transition-state theory on HSE06-D3(BJ)//r2SCAN+rVV10 predicts that the reaction F* + SiMe3(NMe2) → NMe2* + SiMe3F (SiMe3(NMe2) = (dimethylamino)trimethylsilane) on amorphous SiO₂ surface with 4.1 F atoms per nm² (in-plane cell area 1.45 nm², pressure of the gas 10 Pa) (remark: r2SCAN+rVV10 missed its lab check on sticking probabilities; one patch of a glass that a learned potential made; the slab has a lower form; with estimated vibrations) has a log10 of the rate constant of the reaction from the adsorbed state in s⁻¹ (250 °C) of -1.7.